Calculations on Zn–F bond cleavage in adsorbed ZnF on Mo(110), leaving Zn* and F* with harmonic transition-state theory on optB88-vdW//rev-vdW-DF2 (remark: the same calculation in rev-vdW-DF2 missed its lab check on barriers; the saddle is mainly another motion than the bond's breaking) yield a log₁₀ of the forward rate constant k_f (s⁻¹) at 200 °C of 12.1, a log₁₀ of the forward rate constant k_f (s⁻¹) at 300 °C of 12.1, a log₁₀ of the forward rate constant k_f (s⁻¹) at 400 °C of 12.2 and a log10 of the reverse rate coefficient in s⁻¹ per surface site at 300 °C, for unit coverages of the reacting species of 9.6. With harmonic transition-state theory on RPBE//rev-vdW-DF2, we obtain for the reaction CH3C(CH)CHC(CH2)CH3* + O* → CH3C(C)CHC(CH2)CH3* + OH* on Ru(0001) a log10(k_f/s⁻¹) at 200 °C, per site at unit coverages of -0.4, a log10(k_f/s⁻¹) at 300 °C, per site at unit coverages of 2.0, a log10(k_f/s⁻¹) at 400 °C, per site at unit coverages of 3.7 and a log10 of the reverse rate coefficient in s⁻¹ per surface site at 300 °C, for unit coverages of the reacting species of 3.8.